Computed values

When a-Al2O3 with an AlAu overlayer is calculated with r²SCAN (remark: a learned potential made the glass), the separated-electrode WF is 4.32 eV and the rigid work of separation is 1.64 J/m². When a-HfSiO4 with an Ir3Sr overlayer is calculated with r²SCAN (remark: a learned potential made the glass), the separated-electrode WF is 2.39 eV and the rigid work of separation is 1.76 J/m². We ran r²SCAN on Mg3La on amorphous ZrO2 (remark: a learned potential made the glass) and found that its separated-electrode WF is 3.13 eV. When a-Al2O3 with an Al overlayer is calculated with r²SCAN (remark: a learned potential made the glass), the separated-electrode WF is 4.17 eV and the rigid work of separation is 1.59 J/m². When Mg3Sn on amorphous HfO2 is calculated with r²SCAN (remark: a learned potential made the glass), the separated-electrode WF is 3.50 eV. We ran r²SCAN on a-ZrO2 with an AgY overlayer (remark: a learned potential made the glass) and found that its separated-electrode WF is 3.09 eV and its rigid work of separation is 3.65 J/m². We ran r²SCAN on a-HfO2 with a Re3Ba overlayer (remark: a learned potential made the glass) and found that its separated-electrode WF is 2.38 eV and its rigid work of separation is 1.80 J/m². When Ir3Mo on amorphous HfO2 is calculated with r²SCAN (remark: a learned potential made the glass), the separated-electrode WF is 4.60 eV and the rigid work of separation is 2.65 J/m². When a-HfO2 with an Y3Ir overlayer is calculated with r²SCAN (remark: a learned potential made the glass), the separated-electrode WF is 2.93 eV. When a-HfSiO4 with a NiSi3 overlayer is calculated with r²SCAN (remark: a learned potential made the glass), the separated-electrode WF is 4.74 eV and the rigid work of separation is 0.931 J/m². When a-HfO2 with an AlIr overlayer is calculated with r²SCAN (remark: a learned potential made the glass), the separated-electrode WF is 4.32 eV and the rigid work of separation is 2.58 J/m². When Zr3Nb on amorphous Al2O3 is calculated with r²SCAN (remark: a learned potential made the glass), the separated-electrode WF is 3.39 eV and the rigid work of separation is 3.67 J/m². When a-Al2O3 with a Pb3Tc overlayer is calculated with r²SCAN (remark: a learned potential made the glass), the separated-electrode WF is 3.89 eV and the rigid work of separation is 0.260 J/m². When Mo3Nb on amorphous HfO2 is calculated with r²SCAN (remark: a learned potential made the glass), the separated-electrode WF is 3.89 eV and the rigid work of separation is 2.82 J/m². When a-HfO2 with a CdPd overlayer is calculated with r²SCAN (remark: a learned potential made the glass), the separated-electrode WF is 3.94 eV and the rigid work of separation is 0.805 J/m². We ran r²SCAN on a-HfO2 with a TaW overlayer (remark: a learned potential made the glass) and found that its separated-electrode WF is 4.08 eV and its rigid work of separation is 3.50 J/m². We ran r²SCAN on a-HfSiO4 with a CoPt overlayer (remark: a learned potential made the glass) and found that its separated-electrode WF is 4.81 eV and its rigid work of separation is 0.898 J/m². When a-ZrO2 with a Ti3Tl overlayer is calculated with r²SCAN (remark: a learned potential made the glass), the separated-electrode WF is 3.51 eV and the rigid work of separation is 2.92 J/m². We ran r²SCAN on a-ZrO2 with a Tc3Ti overlayer (remark: a learned potential made the glass) and found that its separated-electrode WF is 3.94 eV and its rigid work of separation is 3.35 J/m². When Mo3Pt on amorphous HfO2 is calculated with r²SCAN (remark: a learned potential made the glass), the separated-electrode WF is 4.10 eV and the rigid work of separation is 2.72 J/m². We ran r²SCAN on a-HfSiO4 with an Au3Ir overlayer (remark: a learned potential made the glass) and found that its separated-electrode WF is 5.10 eV and its rigid work of separation is 0.290 J/m². When a-HfO2 with a Sc3Mo overlayer is calculated with r²SCAN (remark: a learned potential made the glass), the separated-electrode WF is 3.08 eV and the rigid work of separation is 3.79 J/m². We ran r²SCAN on Al3Cr on amorphous Al2O3 (remark: a learned potential made the glass) and found that its separated-electrode WF is 4.18 eV and its rigid work of separation is 1.43 J/m². When a-ZrO2 with a VZr overlayer is calculated with r²SCAN (remark: a learned potential made the glass), the separated-electrode WF is 3.61 eV and the rigid work of separation is 4.21 J/m². We ran r²SCAN on a-HfO2 with a PtTc overlayer (remark: a learned potential made the glass) and found that its separated-electrode WF is 4.76 eV and its rigid work of separation is 2.21 J/m².